Simulation summary

At the evGW0 from r2SCAN level, Hf1 S3 Sn1 (space group Pnma, No. 62) shows a minimum vertical QP gap in eigenvalue-only self-consistent GW with fixed W (evGW0) of 2.16 eV.
At the evGW0 from r2SCAN level, KTl(CN)4 (space group I41/a) shows a minimum vertical QP gap in eigenvalue-only self-consistent GW with fixed W (evGW0) of 9.54 eV.
According to evGW0 from r2SCAN, K6Si2O7 (space group P21/c) has a minimum vertical QP gap in eigenvalue-only self-consistent GW with fixed W (evGW0) of 7.07 eV.
At the evGW0 from r2SCAN level, Ag2 Ga1 In1 O4 (space group P2/m, No. 10) shows a minimum vertical QP gap in eigenvalue-only self-consistent GW with fixed W (evGW0) of 2.11 eV.
According to evGW0 from r2SCAN, scandium carbodiimide (space group R-3c, No. 167) has a minimum vertical QP gap in eigenvalue-only self-consistent GW with fixed W (evGW0) of 6.09 eV.
At the evGW0 from r2SCAN level, Pt1 Sb1 Si1 (space group Pbca, No. 61) shows a minimum vertical QP gap in eigenvalue-only self-consistent GW with fixed W (evGW0) of 0.55 eV.
According to evGW0 from r2SCAN, InAlN2 (space group Pmc21) has a minimum vertical QP gap in eigenvalue-only self-consistent GW with fixed W (evGW0) of 3.02 eV. Experimentally, Al0.5In0.5N (alloy, wurtzite, P63mc) has an optical gap of 2.56 eV (film, sputtered on sapphire, degenerate n-type 10^20-10^21 cm-3, Burstein-Moss shifted).
At the evGW0 from r2SCAN level, Cl1 O8 Pb2 Se2 V1 (space group P2_1, No. 4) shows a minimum vertical QP gap in eigenvalue-only self-consistent GW with fixed W (evGW0) of 3.78 eV.
According to evGW0 from r2SCAN, ordered Sn0.75Ge0.25O2 (space group Immm, No. 71) has a minimum vertical QP gap in eigenvalue-only self-consistent GW with fixed W (evGW0) of 3.21 eV.